DFT results

Q: What does DFT-r2SCAN give for Ca2HgF6 [Immm]?
A: The E_form is -3.37 eV per atom.

Q: What does DFT-HSE06 give for ScCrBr6 [P-31c]?
A: The theoretical band gap is 3.21 eV.

Task: estimate the r2SCAN+rVV10 result for Ca5BaTe6 [C2/m].
Answer: main component V_zz of the EFG tensor at Ba 0.54 ×10²¹ V/m², η_Q(Ba) 0.81, Ba quadrupolar coupling constant C_Q (absolute value) 3.05 MHz and max. NQR freq. (Ba) 1.69 MHz

Task: estimate the DFT-r2SCAN result for LaRh6Sb4 [P-6m2].
Answer: bare plasma frequency ω_pl 2.56 eV, r.m.s. Fermi speed 3.05 ×10⁵ m/s, ρλ 25.0 ×10⁻¹⁶ Ω m², lowest plasma frequency ω_p 2.38 eV, maximum Drude plasma frequency 2.87 eV and best-axis ρλ 20.5 ×10⁻¹⁶ Ω m²

Task: estimate the r2SCAN shifted to the HSE06 gap result for Li2P2Se6 [C2/m].
Answer: refractive index n_b at 589 nm 2.85, index of refraction at 589 nm for light polarized perpendicular to the ab-plane 2.91 and index of refraction for a-polarized light (589 nm) 3.33

Q: What does r2SCAN+rVV10 give for Cs3BeCl5 [I4/mcm]?
A: The hole eff. mass (ab plane) is 3.2 m_e and the hole eff. mass (c direction) is 3.6 m_e.

Task: estimate the DFT-r2SCAN result for the Mössbauer signal from 193Ir nuclei in SnIr4Sc3 [R-3m].
Answer: average isomer shift relative to Ir metal 0.27 mm/s

Q: What does r2SCAN+U shifted to the HSE06 gap give for Ni2MgTeO6 [P21/c]?
A: The direct absorption onset at α = 1 μm⁻¹ is 4.54 eV, the theoretical excess of the optical onset over the energy gap is 0.50 eV, the direct absorption onset at α = 10 μm⁻¹ is 5.02 eV, the direct contribution to the absorption coefficient at 589 nm is 0.00 per μm and the limiting efficiency of a 0.5-micrometre-thick solar cell based on the direct absorption spectrum is 0.0 %.

Q: What does DFT-r2SCAN give for LaCaB12 [Fm-3m]?
A: The E_form is -0.55 eV per atom.

Q: What does DFT-r2SCAN give for Na3Tl2RuO6 [C2/m]?
A: The bare plasma frequency ω_pl is 1.45 eV, the r.m.s. Fermi speed is 2.09 ×10⁵ m/s, the ρλ is 64.4 ×10⁻¹⁶ Ω m², the lowest plasma frequency ω_p is 0.69 eV, the maximum Drude plasma frequency is 1.76 eV and the best-axis ρλ is 44.7 ×10⁻¹⁶ Ω m².

Q: What does DFT-r2SCAN give for CaAg6Sn2 [P4/mmm]?
A: The reflectance at 450 nm is 57 %, the reflectance at 550 nm is 63 %, the reflectance at 633 nm is 61 % and the reflectance at 650 nm is 62 %.

Q: What does DFT-r2SCAN give for La5Ni2Ga3 [Cmcm]?
A: The n(Ga 4s) per atom summed over filled states is 1.2, the occupied Ga 4s band centre relative to E_F is -6.24 eV, the n(Ga 4p) per atom summed over filled states is 2.2 and the occupied Ga 4p band centre relative to E_F is -1.68 eV.